First-principles data

We ran harmonic transition-state theory on rev-vdW-DF2 on the reaction MoO2(acac)2* → MoO2(acac)* + acac* on Mo(110) precovered with 5.7 CH3 per nm² (1.75 nm² cell, acac: acetylacetonate) (remark: this method missed its lab check on clean surfaces' barriers; only an estimate, as no saddle converged; may be too fast, as any rise to the separated fragments isn't counted) and found that its log₁₀ of the forward rate constant kf (s⁻¹) at 200 °C is -4.1, its log₁₀ of the forward rate constant kf (s⁻¹) at 300 °C is -1.0, its log₁₀ of the forward rate constant kf (s⁻¹) at 400 °C is 1.2 and its log10 of the probability of reaction per impinging gas molecule at 300 °C, provided the layer does not block it is 0.0.
When a free-standing (011) film of 8 cation layers cut from polar orthorhombic (Pca21) Hf0.5Zr0.5O2 (polar axis c, Hf and Zr in alternate planes, 1×2 cell, with 3 × (OH⁻ added on the positive face and H⁺ added on the negative face) per 75 Å² cell) is calculated with r2SCAN+rVV10 (remark: not checked against measurements; includes the effect of the field from its faces' net charge; the bare film is only metastable; it may have no barrier to the lower form; only metastable), the adsorption energy ΔE_ads of H₂O on the bare slab, normalized per pair of surface charges added (negative if stabilizing) is -2.677 eV.